Calculated properties

r²SCAN+D3(BJ) predicts that Bi2S3 in R-3m (-0.75% biaxial strain in the (0001) plane) has a lattice constant a of 3.983 Å, a lattice constant c of 28.26 Å, a density of 6.596 g/cm³, a mean distance to the nearest neighbour of 2.767 Å, a shortest distance from Bi to its first shell of neighbours of 2.717 Å and a longest distance from Bi to its first shell of neighbours of 2.966 Å. As measured, unstrained Bi2S3 (bismuthinite, Pnma) has a density of 6.78 g/cm³.